HSE06-D3(BJ)//r2SCAN+rVV10 predicts that the reaction MoO2Cl2 → MoO2Cl* + Cl* at a full inhibitor layer of butanethiol (bound by BuSH + F* → C4H9S* + HF; 4.2 per nm²) on amorphous HfO2 with 6.7 F per nm² (1.19 nm² cell) (remark: not checked against measurements; one patch of a glass that a learned potential made; other bonds change too; the slab has a lower form) has a reaction energy from the separated reactants to the adsorbed products of -0.36 eV.
r2SCAN+rVV10 predicts that the reaction [C6H9]* + RuO4 → [C6H9]O2RuO2* at a full inhibitor layer of 1-hexyne (bound by BuCCH → C6H9* + ½ H2; 5.6 per nm²), less one molecule per cell, on bare TiN(100) surface (1.78 nm² periodic slab model) (remark: not checked against measurements; its electronic state is in doubt; other bonds change too) has a reaction energy from the separated reactants to the adsorbed products of -5.02 eV.
r2SCAN+rVV10 predicts that the reaction MoOCl4 → MoOCl4* (with its Mo=O added across a bond of the surface's Si, which opens) on F-terminated amorphous SiO₂ (4.1 F nm⁻²) (1.45 nm² periodic slab model) (remark: not checked against measurements; one patch of a glass that a learned potential made; the slab has a lower form) has a reaction energy from the separated reactants to the adsorbed products of -0.03 eV.